DFT results

## α-Al2O3 in R-3c, Re on Al's site, charge +1, spin 3/2, about C3 symmetry, nucleus: Al with 6 O at 1.85 to 1.98 Å, 3.53 Å from the atom with the most spin, mean of 3 alike
DD-PBE0 on HSE06 geometries results
remark: the sign means little, as η is near 1
²⁷Al CQ: -1.47 MHz

## wurtzite AlN in P63mc, C on N's site next to O on N's site, charge -1, spin 1/2, about Cs symmetry, nucleus: Al with 3 N at 1.90 to 1.95 Å and 1 O at 2.02 Å, with the most spin, mean of 2 alike
r²SCAN on HSE06 geometries results
remark: this charge is never the stable one
²⁷Al CQ: 8.39 MHz
atomic spin population (Voronoi partitioning): 0.208 electrons